## monoclinic HfO2 (P21/c), In on Hf's site next to Nb on Hf's site, charge +1, spin 1/2, about C1 symmetry, nucleus: O with 2 Hf at 2.03 to 2.09 Å and 1 In at 2.09 Å, 2.81 Å from the atom with the most spin
r²SCAN on HSE06 geometries results
quadrupolar coupling constant χ of oxygen-17: -1.65 MHz
spin density integrated over the atom's Voronoi cell: 0.037 electrons

## monoclinic ZrO2 (P21/c), Cl on O's site next to interstitial F, charge -1, spin 1/2, on the O site with 3 Zr at a mean 2.09 Å, about C1 symmetry, nucleus: O with 4 Zr at 2.12 to 2.27 Å, 2.12 Å from the atom with the most spin
r²SCAN on HSE06 geometries results
quadrupolar coupling constant χ of oxygen-17: -0.42 MHz
spin density integrated over the atom's Voronoi cell: 0.061 electrons